Computed values

* adsorbed Ru atom on N-covered Ru(0001) (N coverage 5.9 nm⁻²), 1.02 nm² surface supercell: optB88-vdW//rev-vdW-DF2 (remark: the same calculation in rev-vdW-DF2 missed its lab check on clean surfaces) formation energy with respect to Ru(s) 1.60 eV, adsorption energy relative to that on the clean surface (positive = destabilized) 0.34 eV